Simulation summary

| crystal | case | theory | remark | electronic adsorption energy ΔE_ads, exothermic negative [eV] |
|---|---|---|---|---|
| butanal adsorbed on amorphous SiO2 with 4.1 F per nm² | coverage 0.69 per nm², intact | HSE06-D3//r2SCAN+rVV10 | not checked against measurements; one small patch, and a learned potential made the glass; the surface is metastable, as it has a lower form; at best metastable, as a reacted form is lower in r2SCAN+rVV10 | -0.67 |